Calculations on CoFeSi4 [R-3m] with PBEsol yield a density of states within about 0.2 eV of the Fermi level of 0.597 states/eV per atom.
With PBEsol, we obtain for NbTaC2 [R-3m] a density of states within about 0.2 eV of the Fermi level of 0.336 states/eV per atom and a mean Fermi velocity of 7.664 10⁵ m/s.
Calculations on a (0001) film of Co (cobalt) (thickness ≈ 12 Å, Ir substituted for the outermost Co) with PW91 yield a density of states within about 0.2 eV of the Fermi level of 1.098 states/eV per atom, a spin polarisation near the Fermi level of -20.40 % and a largest spin moment on one atom of 1.623 μB.
Calculations on Ta4C5 [I4/m] with PBE yield a density of states within about 0.2 eV of the Fermi level of 0.377 states/eV per atom.
Calculations on the α-tungsten diphosphide(100) surface (14.9-Å-thick slab) with rev-vdW-DF2 yield a density of states within about 0.2 eV of the Fermi level of 0.448 states/eV per atom.
With PBEsol, we obtain for Mo2W5 [C2/m] a density of states within about 0.2 eV of the Fermi level of 0.502 states/eV per atom.
With r2SCAN, we obtain for the CsCl-type ruthenium aluminide(110) surface (4.2-Å-thick slab) a density of states within about 0.2 eV of the Fermi level of 1.392 states/eV per atom.
Calculations on a (100) film of PtNi (film thickness ~9 Å, {111}-oriented with respect to the parent cubic axes, Pd in place of the outermost Pt) with r2SCAN yield a density of states within about 0.2 eV of the Fermi level of 0.924 states/eV per atom, a spin polarisation near the Fermi level of -68.26 % and a largest spin moment on one atom of 1.066 μB.
Calculations on the SnCu3(0001) surface [P6_3/mmc] (8.6-Å-thick slab) with LDA (VWN) yield a density of states within about 0.2 eV of the Fermi level of 0.281 states/eV per atom.
With PBE, we obtain for Mo2W [I4/mmm] a density of states within about 0.2 eV of the Fermi level of 0.557 states/eV per atom and a mean Fermi velocity of 7.274 10⁵ m/s.
With PBEsol, we obtain for the BiPb(110) surface [P4/mmm] (4.9-Å-thick slab) a density of states within about 0.2 eV of the Fermi level of 0.463 states/eV per atom.
Calculations on the Al5V2(100) surface [P4/mbm] (13.4-Å-thick slab) with WC yield a density of states within about 0.2 eV of the Fermi level of 0.868 states/eV per atom.
With r2SCAN+SOC, we obtain for Cu2SrSb2 [P4/nmm] a density of states within about 0.2 eV of the Fermi level of 0.311 states/eV per atom.
With r2SCAN, we obtain for the NbTiO4(010) surface [Cmmm] (10.1-Å-thick slab) a density of states within about 0.2 eV of the Fermi level of 0.574 states/eV per atom.
Calculations on a sheet of 2H-niobium disulfide [P6_3/mmc] (number of layers: 3) with LDA yield a density of states within about 0.2 eV of the Fermi level of 0.851 states/eV per atom.
With r2SCAN, we obtain for the Co2Fe3(010) surface [Fmmm] (7.9-Å-thick slab) a density of states within about 0.2 eV of the Fermi level of 0.659 states/eV per atom, a spin polarisation near the Fermi level of -62.13 % and a largest spin moment on one atom of 2.907 μB.
With LDA, we obtain for the (110) surface of L10 FePt [P4/mmm] (3.8 Å film) a density of states within about 0.2 eV of the Fermi level of 1.006 states/eV per atom, a spin polarisation near the Fermi level of -47.71 % and a largest spin moment on one atom of 2.923 μB.
Calculations on the L10 CuAu(110) surface [P4/mmm] (6.2-Å-thick slab) with r2SCAN (remark: doubtful) yield a density of states within about 0.2 eV of the Fermi level of 0.355 states/eV per atom.
Calculations on a (100) film of NbAl3 (niobium trialuminide) (thickness t ≈ 8 Å) with PBEsol yield a density of states within about 0.2 eV of the Fermi level of 0.599 states/eV per atom.
Calculations on the CoFe2Mn(110) surface [P4mm] (4.0-Å-thick slab) with r2SCAN yield a density of states within about 0.2 eV of the Fermi level of 0.668 states/eV per atom, a spin polarisation near the Fermi level of -56.70 % and a largest spin moment on one atom of 3.950 μB.
Calculations on a sheet of 1T-TiSe2 [P-3m1] (2 layers) with LDA yield a density of states within about 0.2 eV of the Fermi level of 0.286 states/eV per atom.
Calculations on the Mo3W(0001) surface [R-3m] (5.5-Å-thick slab) with r2SCAN yield a density of states within about 0.2 eV of the Fermi level of 0.965 states/eV per atom.
Calculations on a sheet of PtSn2VS8 [P2] (1 layer thick) with vdW-DF2 (remark: doubtful: the cell's symmetry or starting geometry may have kept it from a lower structure) yield a density of states within about 0.2 eV of the Fermi level of 0.267 states/eV per atom.
With PBE, we obtain for Si3C [P3m1] a density of states within about 0.2 eV of the Fermi level of 0.215 states/eV per atom and a mean Fermi velocity of 4.912 10⁵ m/s.
Calculations on the Al2CuAg2(001) surface [C2/m] (9.3-Å-thick slab) with PBE (remark: doubtful) yield a density of states within about 0.2 eV of the Fermi level of 0.311 states/eV per atom.
With PBEsol, we obtain for the NiPdCo2(11-20) surface [R-3m] (5.1-Å-thick slab) a density of states within about 0.2 eV of the Fermi level of 1.354 states/eV per atom, a spin polarisation near the Fermi level of -66.86 % and a largest spin moment on one atom of 1.894 μB.
Calculations on a (001) film of Pd (about 14 Å thick, with Cu for the outermost Pd) with PBEsol yield a density of states within about 0.2 eV of the Fermi level of 1.527 states/eV per atom and a largest spin moment on one atom of 0.000 μB.
Calculations on Au3Pd [C2/m] with PBE yield a density of states within about 0.2 eV of the Fermi level of 0.351 states/eV per atom.
With PBE, we obtain for Al6NbTa [C2/m] a density of states within about 0.2 eV of the Fermi level of 0.145 states/eV per atom.
With PBEsol, we obtain for FeNiB [Fmmm] a density of states within about 0.2 eV of the Fermi level of 0.806 states/eV per atom, a spin polarisation near the Fermi level of -10.84 % and a largest spin moment on one atom of 1.671 μB.
Calculations on the TiSiGe(100) surface [C2/m] (20.6-Å-thick slab) with LDA yield a density of states within about 0.2 eV of the Fermi level of 0.332 states/eV per atom.
With PBEsol, we obtain for the Mo5Ti(100) surface [P2/m] (10.9-Å-thick slab) a density of states within about 0.2 eV of the Fermi level of 0.886 states/eV per atom.